Formula & Case & Theory & Product-state length of the new Cl-Ca bond [angstrom] \\
\hline
CaF$_2$(111) surface & ligand transfer F* + SiHCl(CH3)2 → Cl* + SiHF(CH3)2, which hands Cl to a top Ca atom (originally bonded to 7 F), 1.52 nm² supercell & r2SCAN+rVV10 & 2.81 \\